Simulation summary

1. Sr3VN3 (Cmcm): evGW0@r²SCAN computed band gap 1.5 eV
2. InGaBi2 (C2/m), (001) plane strained biaxially by +1.6%: SOGGA computed band gap 0.0 eV
3. MgZn3STe3 (Amm2), -2% strain applied along the [100] axis: HSE06 hybrid DFT computed band gap 1.3 eV
4. Fe5Pt4Ni (P4/mmm), [001] axis strained by +1.5%, remaining dimensions unchanged: HSE12s computed band gap 0.0 eV
5. CaH2F4 (Fddd): DD-RSH-CAM computed band gap 14.4 eV
6. CSe2 (P42/mnm): HSE06+D3 computed band gap 3.3 eV
7. MgZrPd2 (Fm-3m): WC computed band gap 0.0 eV
8. CdHg3S4 (I-42m): SOGGA computed band gap 0.0 eV